DFT results

| Formula | Symmetry | Case | Method | Remark | Result | experiment |
|---|---|---|---|---|---|---|
| La2NiLiSi4 | Amm2, no. 38 | - | r²SCAN | - | calculated density 5.046 g/cm^3; mean distance to the closest neighbouring atom 2.567 Å; length of lattice vector a 4.090 Å; unit-cell edge length b 4.242 Å; c lattice constant 17.29 Å; average first-shell bond length around the Si site 2.430 Å | - |
| NbPt7 | Fm-3m, no. 225 | - | GGA-PBEsol | - | calculated density 19.94 g/cm^3; mean distance to the closest neighbouring atom 2.779 Å; length of lattice vector a 7.861 Å; average Pt-site bond length (12 nearest neighbors) 2.779 Å | - |
| Al4GaN4As | I-4m2, no. 119 | - | r²SCAN | - | calculated density 4.104 g/cm^3; mean distance to the closest neighbouring atom 1.970 Å; length of lattice vector a 3.268 Å; c lattice constant 23.38 Å; average first-shell bond length around the Al site 1.923 Å | - |
| Mg3W2N6 | I4/mmm, no. 139 | - | r²SCAN | - | calculated density 6.572 g/cm^3; mean distance to the closest neighbouring atom 1.955 Å; length of lattice vector a 3.872 Å; c lattice constant 17.68 Å; average first-shell bond length around the Mg site 2.366 Å | - |
| K3TaSeTe3 | Cm, no. 8 | Cm order with 50% unlike pairs | HSE | - | calculated density 4.067 g/cm^3; mean distance to the closest neighbouring atom 2.812 Å | - |
| rock-salt CaO | Fm-3m | -2.4% uniaxial strain along [110] | HSE | - | calculated density 3.419 g/cm^3; mean distance to the closest neighbouring atom 2.377 Å; minimum distance from Ca to its nearest neighbors 2.377 Å; longest Ca–X distance (X = first-shell neighbor) 2.411 Å; ⟨ε_⊥⟩ 0.526 % | unstrained CaO (lime, Fm-3m): density 3.346 g/cm³ (from cell volume) |
| CdBr2 (cadmium dibromide) | I-42d, no. 122 | - | r²SCAN | - | calculated density 4.305 g/cm^3; mean distance to the closest neighbouring atom 2.627 Å; length of lattice vector a 5.958 Å; c lattice constant 11.83 Å; average Cd-site bond length (4 nearest neighbors) 2.627 Å | CdBr2 (hexagonal): density 5.192 g/cm³ |
| Sr2Ti2P2OF2 | I4/mmm | - | r²SCAN | - | calculated density 4.195 g/cm^3; mean distance to the closest neighbouring atom 2.343 Å; length of lattice vector a 4.000 Å; c lattice constant 19.14 Å; average P-site bond length (4 nearest neighbors) 2.623 Å | - |
| RbK3I4 | Cmmm, no. 65 | - | HSE | - | calculated density 3.127 g/cm^3; mean distance to the closest neighbouring atom 3.587 Å; length of lattice vector a 10.22 Å; unit-cell edge length b 14.45 Å; c lattice constant 5.108 Å; average K-site bond length (6 nearest neighbors) 3.596 Å | - |
| Ti6C5N | C2/m, no. 12 | - | r²SCAN | - | calculated density 4.974 g/cm^3; mean distance to the closest neighbouring atom 2.157 Å; length of lattice vector a 5.287 Å; unit-cell edge length b 9.155 Å; c lattice constant 5.286 Å; conventional unit-cell parameter β 109.5 degrees | - |
| V5AgC2 | Immm, no. 71 | - | r²SCAN | - | calculated density 6.853 g/cm^3; mean distance to the closest neighbouring atom 2.160 Å; length of lattice vector a 3.130 Å; unit-cell edge length b 5.440 Å; c lattice constant 11.01 Å; average Ag-site bond length (10 nearest neighbors) 2.729 Å | - |
| Sr4PbO5 | I4/mmm, no. 139 | - | r²SCAN | - | calculated density 6.103 g/cm^3; mean distance to the closest neighbouring atom 2.567 Å; length of lattice vector a 3.663 Å; c lattice constant 25.86 Å; average O-site bond length (6 nearest neighbors) 2.589 Å | - |
| Ag5In3 | C2/m | - | r²SCAN | doubtful: the cells may differ in a second way, such as a distortion that only some of them made, so their differences needn't come from the stated change | calculated density 9.417 g/cm^3; mean distance to the closest neighbouring atom 2.901 Å; length of lattice vector a 9.712 Å; unit-cell edge length b 3.331 Å; c lattice constant 9.914 Å; conventional unit-cell parameter β 103.6 degrees | - |
| Ag2CdSiSTe3 | Cm | Cm order with 50% unlike pairs | HSE | - | calculated density 5.452 g/cm^3; mean distance to the closest neighbouring atom 2.466 Å; length of lattice vector a 11.86 Å; unit-cell edge length b 8.902 Å; c lattice constant 8.904 Å; conventional unit-cell parameter β 91.42 degrees | - |
| LiTiSn2O6 | I4/m | - | r²SCAN | - | calculated density 5.720 g/cm^3; mean distance to the closest neighbouring atom 1.949 Å; length of lattice vector a 5.619 Å; c lattice constant 7.138 Å; average Sn-site bond length (4 nearest neighbors) 2.174 Å | - |
| GeS (germanium(II) sulfide) | P21/m, no. 11 | - | r²SCAN+rVV10 | - | calculated density 4.209 g/cm^3; mean distance to the closest neighbouring atom 2.435 Å; length of lattice vector a 4.344 Å; unit-cell edge length b 3.634 Å; c lattice constant 5.615 Å; conventional unit-cell parameter β 111.2 degrees | GeS (amorphous): density 3.31 g/cm³ (freshly precipitated powder) |